NaNdS2 in R-3m by HSE06 (remark: 4f levels left out) -> calculated smallest valence-to-conduction band separation at the same k-point 3.72 eV
CsPaF6 in R-3 by r2SCAN -> formation enthalpy -3.87 eV/atom